HfTa4Si3 (I4/mcm, no. 140), (101) facet, d_slab = 6.8 Å
functional: r2SCAN+SOC
vacuum work function: 3.99 eV